Simulation summary

Formula, Space group, Case, Theory, Remark, Surface energy σ [J m⁻²], expt.
FeLiP(100), "P4/nmm, No. 129", 5.5 Å thick film, GGA-PBEsol, doubtful, 1.87, -
NaNO2(010), "Imm2, No. 44", 8.1 Å thick film, MACE-MPA-0+D3(BJ) (machine-learned potential), -, 0.56, -
NiCoMoSi6(100), "I4mm, No. 107", 3.6 Å thick film, MACE-MPA-0 (machine-learned potential), -, 1.36, -
Al2Ru3Nb(10-10), "P-3m1, No. 164", 3.8 Å thick film, GGA-PBE, -, 2.59, -
Pb2SSe, R-3m, "(11-20) surface, 4.2 Å film", MACE-MPA-0 (machine-learned potential), -, 0.16, -
Mo2Ti(010), "Fmmm, No. 69", 6.9 Å thick film, PET-OMat-S (machine-learned potential), -, 2.39, -
Al2PSb, R3m, "(11-20) surface, 4.1 Å film", SCAN, doubtful: it includes the strain energy of another functional's geometry, 0.58, -
Ga3Al2P2As3, R3m, "(11-20) surface, 8.0 Å film", PBE+D3, doubtful: it includes the strain energy of another functional's geometry, 0.86, -
SiC(100), "C2/m, No. 12", 5.0 Å thick film, r2SCAN+D3(BJ), -, 2.14, "SiC (hexagonal, P63mc): mean surface energy = 3 J/m²"
MgNa2Cl4(100), "Pbam, No. 55", 10.3 Å thick film, PBEsol+D3, doubtful: it includes the strain energy of another functional's geometry, 0.57, -
MgReN2, P63/mmc, "(11-20) surface, 7.2 Å film", MACE-MPA-0 (machine-learned potential), -, 1.23, -
CSi2N4(010), "P21/m, No. 11", 5.5 Å thick film, non-SCC DFTB (tight binding), -, 0.44, -
AlAg(11-20), "P-6m2, No. 187", 7.4 Å thick film, LDA, doubtful: it includes the strain energy of another functional's geometry, 1.09, -
La2O3(0001), "P-3m1, No. 164", 5.9 Å thick film, r²SCAN, -, 0.80, -
CdAs2O6(11-20), "P-31m, No. 162", 7.3 Å thick film, GGA-PBE, doubtful: it includes the strain energy of another functional's geometry, 0.98, -
AlNi(001), "Pmmn, No. 59", 15.3 Å thick film, r²SCAN, doubtful: it includes the strain energy of another functional's geometry, 1.35, -
HgCdS2(11-20), "R3m, No. 160", 8.4 Å thick film, GGA-PBEsol, doubtful: it includes the strain energy of another functional's geometry, 0.31, -
AlFe2B2 MAB phase(100), -, 4.3 Å thick film, GGA-PBEsol, -, 3.32, -
α-quartz GeO2(0001), "P3121, No. 152", 13.4 Å thick film, PBE+D3(BJ), doubtful: it includes the strain energy of another functional's geometry, 0.64, -
chalcopyrite SnMgAs2(110), "I-42d, No. 122", 4.3 Å thick film, PET-OMat-S+D3(BJ) (machine-learned potential), -, 0.66, -
Fe3Co(110), "P4/mmm, No. 123", 4.0 Å thick film, MACE-MPA-0 (machine-learned potential), -, 2.28, -
NbYO4(100), "P21, No. 4", 5.1 Å thick film, r²SCAN, doubtful, 1.05, -
IrGe(001), "Pnma, No. 62", 9.4 Å thick film, r²SCAN, -, 1.64, -
delta-SnAu(10-10), -, 18.8 Å thick film, GGA-PBE, doubtful: it includes the strain energy of another functional's geometry, 0.51, -